Calculated properties

| formula | symmetry | system | observed | method | remark | result |
|---|---|---|---|---|---|---|
| hexagonal Gd$_3$CoAlS$_7$ | P6$_3$ | neutral antisite cobalt on the gadolinium sublattice ($\mathrm{Co_{Gd}}$), calculated in a cell of 24 atoms | - | HISS | - | calculated maximum gap around the Fermi energy 2.097 eV; calculated electronic gap between occupied and empty levels 2.097 eV; net spin magnetic moment per cell 37 Bohr magnetons; highest spin magnetic moment among all atomic sites 7.028 Bohr magnetons |
| InSeO3F | P21/m | - | - | r2SCAN+rVV10 | - | heat of formation -1.60 eV/atom |
| trigonal ordered Mg$_{0.375}$Cd$_{0.125}$Zn$_{0.5}$O | P3m1 | neutral oxygen vacancy ($\mathrm{V_{O}}$) (site 6 of 8), vs. pure elements, 48 atoms/cell | - | r2SCAN+D3(BJ) | - | defect formation energy 5.16 eV |
| (10-10)-oriented trigonal Fe$_2$Co$_3$Ga surface | P-3m1 | 10.3-Å-thick slab | - | LDA | - | calculated band gap 0.00 eV |
| Mg3Pt2PdGa3 | P31m | neutral Ga-on-Pt antisite, 27-atom cell, from the pure elements | - | r²SCAN | - | defect formation energy 1.73 eV |
| La2AsTe | R-3m | - | - | OFR2 | - | average DOS within approximately ±0.2 eV of the Fermi level 0.464 states/eV per atom; mean magnitude of the group velocity on the Fermi surface 5.098 10⁵ m/s |
| monoclinic Sr$_2$LuBiO$_6$ | C2/m | neutral strontium self-interstitial ($\mathrm{Sr_{i}}$), calculated in a cell of 30 atoms | - | r2SCAN+D4 | doubtful | calculated maximum gap around the Fermi energy 1.106 eV |
| cubic OsAl | Pm-3m | - | band gap 0 eV (a metal, no gap) | HSE | - | calculated band gap 0.00 eV |
| cubic SrCaGe | F-43m | - | - | GGA-PBEsol | - | bulk modulus K 33 GPa |
| (11-20)-oriented rhombohedral CsTlO$_2$ surface | R-3m | 3.5-Å-thick slab | - | HSE | - | surface formation energy 0.08 J m⁻² |
| (010)-oriented orthorhombic CsAgSe$_4$ surface | P2$_1$2$_1$2$_1$ | 8.9-Å-thick slab | - | HSE | doubtful: the cell's symmetry or starting geometry may have kept it from a lower structure | electron affinity 3.74 eV |
| YCu3P2 | P-3m1 | - | - | PET-OMat-S (machine-learned potential) | without LO-TO splitting | highest-frequency Γ mode without LO–TO splitting 285 1/cm |
| MgSc3Au2 | P4/mmm | neutral Sc vacancy (13-fold site), 54-atom cell | - | rMS-RPBEl | - | average DOS within approximately ±0.4 eV of the Fermi level 0.746 states/eV per atom |
| rhombohedral In$_3$Se$_4$ | R-3m | beryllium on the indium site ($\mathrm{Be_{In}}$) (3-fold site), 1/12 substitution | - | r2SCAN+D3(BJ) | - | a 3.955 angstrom; c-axis lattice parameter 38.60 angstrom; average of the 3 shortest interatomic distances from the doping site 2.184 angstrom; relative change in volume per atom -1.113 % |
| α-BaHfP$_2$O$_8$ | - | germanium on the phosphorus site ($\mathrm{Ge_{P}}$), 1/6 substitution | - | r²SCAN | - | net spin magnetic moment per cell 1 Bohr magnetons; highest spin magnetic moment among all atomic sites 0.755 Bohr magnetons |
| orthorhombic ScZnCrO$_4$ | Imma | - | - | GGA-PBEsol | - | calculated maximum gap around the Fermi energy 1.480 eV; calculated electronic gap between occupied and empty levels 1.480 eV |